Crystal & Space group & Theory & Result \\
\hline
Cu3InTiTe4 & P21/m & r²SCAN+rVV10 & hole eff. mass (b direction) 0.33 m0; hole effective mass at 8 degrees from the crystallographic a direction 0.53 m0; hole eff. mass (8° from ab-plane normal) 3.5 m0 \\
CaBi4Ti4O15 & Cmc21 & DFT-r2SCAN & average Bader volume per Ca atom 11.2 Å^3; average Bader volume per Bi atom 17.8 Å^3; average Bader volume per Ti atom 7.0 Å^3; average Bader volume per O atom 12.8 Å^3 \\
SrCmVO$_{4}$ & No. 39 & DFT-HSE06 & computed smallest valence-to-conduction band separation at the same k-point 2.55 eV; computed band gap in the presence of spin-orbit coupling 2.47 eV \\
BaAu$_{4}$Bi$_{4}$ & No. 137 & r²SCAN+rVV10 & 5d-projected local density of states at the Fermi level per eV per barium atom 0.44; 5d-projected local density of states at the Fermi level per eV per gold atom 0.10; 6s-projected local density of states at the Fermi level per eV per bismuth atom 0.044; 6p-projected local density of states at the Fermi level per eV per bismuth atom 0.56 \\
Ti2FeNiIr2In2 & P-4m2 & DFT-r2SCAN & ħω_p 3.40 eV; Fermi velocity v$_{F}$ (rms) 3.75 ×10⁵ m/s; product of resistivity and mean free path 16.7 ×10⁻¹⁶ Ω m²; smallest principal plasma frequency 3.35 eV; ω$_{p}$,max 3.51 eV; resistivity scaling figure of merit ρλ for the best axis 16.1 ×10⁻¹⁶ Ω m² \\
Sr$_{2}$CuO$_{2}$(CO$_{3}$) & No. 87 & DFT-r2SCAN & conduction-band effective mass 1.10 m0 \\
LaTaN$_{2}$ & No. 166 & DFT-r2SCAN & R at λ = 450 nm 29 %; R at λ = 550 nm 70 %; R at λ = 633 nm 78 %; R at λ = 650 nm 78 % \\
Li$_{2}$AgBiCl$_{6}$ & No. 146 & DFT-HSE06 & computed smallest valence-to-conduction band separation at the same k-point 4.59 eV; computed band gap in the presence of spin-orbit coupling 3.40 eV; computed minimum direct band gap with spin-orbit coupling 3.51 eV \\
RhTi$_{6}$S$_{12}$ & No. 12 & DFT-r2SCAN & 44 component of the elastic stiffness tensor in Voigt notation 60.5 GPa; 55 component of the elastic stiffness tensor in Voigt notation 45.5 GPa; 66 component of the elastic stiffness tensor in Voigt notation 37.1 GPa; 15 component of the elastic stiffness tensor in Voigt notation -10.1 GPa; 25 component of the elastic stiffness tensor in Voigt notation -0.8 GPa; 35 component of the elastic stiffness tensor in Voigt notation -21.3 GPa \\
CaIn$_{2}$As$_{2}$O$_{7}$ & No. 155 & DFT-r2SCAN & basal-plane hole effective mass 3.8 m0; effective hole mass along the crystallographic c axis 2.6 m0 \\
Ra$_{3}$Si$_{2}$B$_{6}$O$_{16}$ & No. 2 & DFT-r2SCAN & closest B–O contact distance 1.33 angstrom; closest Si–O contact distance 1.62 angstrom; closest Ra–O contact distance 2.76 angstrom \\
K$_{8}$Rh$_{3}$O$_{8}$ & No. 12 & DFT-r2SCAN & heat of formation -1.20 eV/atom \\
Y$_{6}$Si$_{2}$BiTe$_{3}$ & No. 12 & r²SCAN+rVV10 & perceptual lightness L* 66; colour parameter a* 1; b* 1; chroma C* 2 \\
TaV$_{4}$Ru$_{5}$ & No. 123 & DFT-r2SCAN & ħω_p 4.19 eV; Fermi velocity v$_{F}$ (rms) 3.20 ×10⁵ m/s; product of resistivity and mean free path 10.4 ×10⁻¹⁶ Ω m²; smallest principal plasma frequency 2.51 eV; ω$_{p}$,max 4.81 eV; resistivity scaling figure of merit ρλ for the best axis 7.99 ×10⁻¹⁶ Ω m² \\
Ti$_{6}$Pd$_{5}$Ge & No. 65 & DFT-r2SCAN & ρλ product along the least favorable axis 20.6 ×10⁻¹⁶ Ω m² \\
Y$_{2}$ScZrO & No. 123 & DFT-r2SCAN & mean net atomic charge of Y from Bader analysis 1.08 e; mean net atomic charge of Sc from Bader analysis 0.95 e; mean net atomic charge of Zr from Bader analysis -1.56 e; mean net atomic charge of O from Bader analysis -1.56 e \\